crystal & system & method & remark & C_Q (e²qQ/h) of ¹¹⁵In [MHz] \\
\hline
low-density a-InGaZnO4 (ρ = 4.75 g/cm³) & In atom (bonded to 5 O at 2.04 to 2.38 Å), defect-free, melt-quenched sample 2 & r²SCAN with semicore states & such values missed their lab check, which had only other elements; a learned potential made the glass & -211 \\